Calculated properties

VGeP (space group I4mm) by HSEsol → density of states within about 0.2 eV of the Fermi level 0.128 states/eV per atom
SrPd (space group R3̄m) by HSE06 → density of states within about 0.2 eV of the Fermi level 0.516 states/eV per atom
V2TiSiC4 (space group P3m1), +2.25% uniaxial strain along [0001], other dimensions held by LDA → density of states within about 0.2 eV of the Fermi level 0.547 states/eV per atom, energy relative to the unstrained cell 5.938 meV/atom, uniaxial stress, positive in tension 7.477 GPa
Mg₄AlSn (space group P4/mmm) by MS-B86bl → density of states within about 0.2 eV of the Fermi level 0.343 states/eV per atom
HfZr2C2 (space group R-3m), on the lattice of HfTi2C2 by GGA-PBEsol → density of states within about 0.2 eV of the Fermi level 0.384 states/eV per atom, Drude plasma energy (mean over directions) 3.396 eV, Drude plasma energy (in the basal plane) 3.543 eV, Drude plasma energy (along c) 3.081 eV, resistivity times mean free path, ρλ (mean over directions) 18.52 10⁻¹⁶ Ω m², resistivity times mean free path, ρλ (in the basal plane) 16.99 10⁻¹⁶ Ω m²
Zr₂PdN (space group R3m), keeping the Ti₂PdN lattice by GGA-PBEsol → density of states within about 0.2 eV of the Fermi level 0.412 states/eV per atom, mean Fermi velocity 4.279 10⁵ m/s, Drude plasma energy (mean over directions) 4.231 eV, Drude plasma energy (in the basal plane) 4.895 eV, Drude plasma energy (along c) 2.402 eV, resistivity times mean free path, ρλ (mean over directions) 14.72 10⁻¹⁶ Ω m²
Ti₂NbC (space group C2/m) by optB88-vdW → density of states within about 0.2 eV of the Fermi level 0.884 states/eV per atom, mean Fermi velocity 2.978 10⁵ m/s
CsAgAsCl6 (space group C2), +1% uniaxial strain along [001] by SCAN+rVV10 (remark: doubtful: the average over energy may be far from the value at the Fermi level itself, and can even change the other way) → density of states within about 0.2 eV of the Fermi level 0.583 states/eV per atom
ZrNi₂Cu (space group I4/mmm) by r²SCAN → density of states within about 0.2 eV of the Fermi level 0.402 states/eV per atom, mean Fermi velocity 4.603 10⁵ m/s, Drude plasma energy (mean over directions) 4.444 eV, Drude plasma energy (in the basal plane) 4.452 eV, Drude plasma energy (along c) 4.430 eV, resistivity times mean free path, ρλ (mean over directions) 13.18 10⁻¹⁶ Ω m²
Y₂PtAu (space group Amm2), keeping the Y₂PtCu lattice by r2SCAN+SOC → density of states within about 0.2 eV of the Fermi level 0.534 states/eV per atom, mean Fermi velocity 4.583 10⁵ m/s
AgAuIn2Bi2 (space group F222) by r²SCAN → density of states within about 0.2 eV of the Fermi level 0.378 states/eV per atom
La₂Ge₂Se (space group R3̄m) by HSE12 → density of states within about 0.2 eV of the Fermi level 0.242 states/eV per atom